DFT results

monoclinic hafnium(IV) oxide (P2$_1$/c), complex formed by titanium substituting for hafnium and lutetium substituting for hafnium, charge 0, spin 1/2, about C1 symmetry, nucleus: Hf with 7 O at 2.04 to 2.27 Å, 2.27 Å from the atom with the most spin by HSE06 (remark: hardly checked against measurements for such a metal; the isotropic part lacks core polarization) → isotropic ¹⁷⁷Hf hyperfine coupling a -12.9 MHz, axial ¹⁷⁷Hf hyperfine coupling b (A∥ = a + 2b) -0.61 MHz